Calculated properties

| Compound | Symmetry | System | Method | Density of states within about 0.4 eV of the Fermi level [states/eV per atom] |
|---|---|---|---|---|
| tetragonal Ga2 Ru1 V5 | P-4m2, no. 115 | niobium substituting for vanadium (Nb_V) (site 1 of 2), 1 in 20 | rev-vdW-DF2 | 1.031 |